Calculated properties

crystal; space group; system; theory; remark; result
Ni2In-type CoMnGe; -; ε_biax = +1.6% in the (10-10) plane; PBEsol; without LO-TO splitting; highest zone-center phonon frequency 300 cm-1
AlRu3Ti4; P4/mmm, No. 123; -; LDA; -; density of states within about 0.2 eV of the Fermi level 0.639 states/eV per atom